At the r2SCAN level, monoclinic Sn₁₂Ge₂₉As (Cm, #8) shows a density of states within about 0.4 eV of the Fermi energy of 0.117 states/eV per atom.
At the r2SCAN level, a (110)-oriented Heusler TiNi₂Ga surface (Fm3̄m, #225) (8.2 Å slab) shows a mean distance to the closest neighbouring atom of 2.454 angstrom, a geometric slab thickness excluding atomic radii of 6.297 angstrom and a minimum nearest-neighbour distance of 2.404 angstrom.
At the r2SCAN level, a (001)-oriented theta-CuGa₂ surface (P4/mmm, #123) (11.5 Å slab) (remark: doubtful) shows a WF of 4.80 eV.
According to PBEsol, the (001) surface of FeRh2Al8 (Immm) (16.0 Å film) (remark: not the ground state) has a net magnetization of 0.06 μB per atom.
At the HSE06 level, neutral interstitial copper in tetragonal Li₂MgGeTe₄ (I4̄, #82) (32-site supercell, all Δμ = 0 relative to the elemental phases) (remark: doubtful: it includes the strain energy of another functional's geometry) shows a defect formation enthalpy ΔHf of 0.96 eV.
According to HSE06, a (110)-oriented tetragonal intermetallic TaCo₈ surface (I4/mmm, #139) (10.6 Å slab) has a WF of 4.28 eV.
At the r2SCAN level, a (100)-oriented tetragonal La₂Y₂Ge₂O surface (I4/mmm, #139) (4.5 Å slab) shows a WF of 2.96 eV.
According to rev-vdW-DF2, a (110)-oriented orthorhombic intermetallic V₂Pd₃ surface (Cmcm, #63) (8.9 Å slab) (remark: doubtful: it includes the strain energy of another functional's geometry) has a γ_surf of 2.47 J/m^2.
According to r2SCAN, a (101̄0)-oriented hexagonal intermetallic La₃IrNi₂Zn₃ surface (P6̄2m, #189) (6.2 Å slab) has a computed band gap of 0.00 eV.
According to HSE06, a neutral silicon antisite on the arsenic site in hexagonal MgRh₆SiAs₃ (P6̄m2, #187) (33-site supercell, all Δμ = 0 relative to the elemental phases) (remark: doubtful: it includes the strain energy of another functional's geometry) has a defect formation enthalpy ΔHf of -0.60 eV.
According to HSE06, Fe substituting for Rh in Hf3RhCu2Al3 (P31m) (1 in 6) has a density of states within about 0.4 eV of the Fermi energy of 0.476 states/eV per atom.
According to LDA, Y3Au4Si4 (Immm) has a density of states within about 0.4 eV of the Fermi energy of 0.381 states/eV per atom.
According to r2SCAN, a neutral vanadium vacancy defect (site 1 of 2) in monoclinic vanadium tungsten nitride (V₂W₃N₅) (Cm, #8) (30-site supercell, all Δμ = 0 relative to the elemental phases) has a defect formation enthalpy ΔHf of 0.52 eV.
According to r2SCAN, an antimony-for-tellurium substitution in a sheet of Li₂TeI₆ (substituted fraction x = 1/7) has a conduction band minimum below the vacuum level of 6.02 eV.
According to PBEsol, a (010)-oriented monoclinic Ti₂Nb₂CN₃ surface (C2/m, #12) (6.1 Å slab) has a γ_surf of 2.94 J/m^2.
According to HSE06+D3, a sheet of ReSTe (P-1) (1 layer) has an E_vac − E_VBM of 5.50 eV.
At the r2SCAN level, an iron-for-manganese substitution in orthorhombic MnAl₆ (substituted fraction x = 1/4) shows a density of states within about 0.4 eV of the Fermi energy of 0.289 states/eV per atom.
According to HSE06, a neutral oxygen vacancy defect in cubic strontium scandate (SrSc₂O₄) (Fd3̄m, #227) (supercell of 56 atoms) has a computed width of the largest electronic gap close to EF of 3.627 eV and a computed gap between the highest occupied and lowest unoccupied levels of 1.563 eV.
At the LDA level, orthorhombic magnesium indium gallium oxide (MgIn₃Ga₂O₈) (Imm2, #44) (remark: doubtful: it includes the strain energy of another functional's geometry) shows a mixing enthalpy with respect to F4̄3m MgGa₅O₈ and F4̄3m MgIn₅O₈ of 13.15 meV per atom.
According to LDA, tetragonal antiperovskite Cr₃NAs has a net magnetization of 0.00 μB per atom.
According to HSE06, Al2Ga4P5As (P1) has a ρ of 3.736 g/cm^3, a mean distance to the closest neighbouring atom of 2.373 angstrom, a lattice constant a of 5.505 angstrom, a lattice constant b of 6.739 angstrom, a unit-cell edge length c of 7.783 angstrom and an average bond length from Ga to its 4 closest atoms of 2.382 angstrom.
According to LDA, Zn2SnGeAs4 (I-4) has a computed band gap of 0.00 eV.
At the r2SCAN+SOC level, PdAg4Zn5 (P4/mmm) shows a density of states within about 0.2 eV of the Fermi energy of 0.287 states/eV per atom.
At the r2SCAN level, a sodium-for-magnesium substitution in orthorhombic magnesium vanadium oxide (MgVO₃) (Cmcm, #63) (substituted fraction x = 1/6) shows a total spin magnetic moment of the cell of 5 μB and a maximum local spin moment of 0.734 μB.
At the PET-OMAD-S (machine-learned potential) level, neutral interstitial hydrogen in monoclinic Pd₂SnTe₃Se₃ (Cm, #8) (27-site supercell, all Δμ = 0 relative to the elemental phases) shows a defect formation enthalpy ΔHf of 0.30 eV.
At the r2SCAN level, a neutral O vacancy (site 5 of 5) in Sr4Ti4O11 (Pmm2) (38-atom cell) shows a density of states within about 0.4 eV of the Fermi energy of 0.275 states/eV per atom, a spin polarisation near the Fermi level of 30.58 % and a maximum local spin moment of 0.407 μB.
According to PBEsol, CdHgZn2Te4 (Pm) has a shear modulus (VRH average) of 17.50 GPa, a VRH Young's modulus of 46.44 GPa, a Poisson's ratio (Hill) of 0.327, a longitudinal sound velocity vl (polycrystalline) of 3.268 km/s, a shear sound speed (polycrystalline) of 1.657 km/s and a ΘD (elastic) of 175.9 K.
At the HSE06 level, rhombohedral lanthanum bismuth telluride (La₂BiTe) (R3̄m, #166) (remark: doubtful: it includes the strain energy of another functional's geometry) shows a heat of formation of -1.58 eV atom⁻¹.
At the r2SCAN level, a neutral phosphorus vacancy defect (site 1 of 2) in triclinic La₆As₂P₃Se (P1̄, #2) (supercell of 36 atoms) shows a density of states within about 0.4 eV of the Fermi energy of 0.326 states/eV per atom.
According to HSE06, monoclinic ordered Mg₀.₂Cd₀.₈Se₀.₂Te₀.₈ (Cm, #8) has a computed band gap of 1.70 eV.
According to mBEEF, a neutral Y vacancy (next to 3 As, 2 P and 1 S) in Y8As4P3S (R-3m) (32-atom cell) has a density of states within about 0.4 eV of the Fermi energy of 0.195 states/eV per atom.
According to r2SCAN+rVV10, MgTaRu2 (Fm-3m) (remark: doubtful: it includes the strain energy of another functional's geometry) has a heat of formation of -0.38 eV atom⁻¹.